Calculated properties

Task: estimate the r2SCAN+rVV10 result for Co_Si (next to 2 Si and 6 Zr) in ZrSi₂ (C2/c) (1 out of 20).
Answer: average DOS within approximately ±0.4 eV of the Fermi level 0.254 states/eV per atom, spin polarisation of the electronic states near the Fermi level -11.42 %, cell spin magnetic moment 1.782 Bohr magnetons and maximum local spin moment 1.640 Bohr magnetons

Q: What does mBEEF give for the (101) facet of Ti₃RhPt₂ (P4/mmm) (d_slab = 10.9 Å) (remark: doubtful: it includes the strain energy of another functional's geometry)?
A: The surface energy per unit area is 2.28 J/m^2.